Simulation summary

A neutral Sn vacancy (next to 3 Si and 1 Sn) in SiSn (space group P2/m) (24-atom cell, Sn-rich) was studied in r²SCAN, where its ΔEf equals 1.08 eV. I replacing Te (I_Te) in BeZn3Te4 (space group P-43m) (1 in 16) was studied in PET-OMat-S+D3(BJ) (machine-learned potential), where its substitutional energy equals 0.54 eV. The (100) face of CuBiO3 (space group Pnma) (6.6 Å film) was studied in HISS (remark: doubtful), where its calculated Eg^dir equals 0.620 eV. SnGeO3 (space group R-3) was studied in vdW-DF, where its formation enthalpy equals -1.47 eV per atom.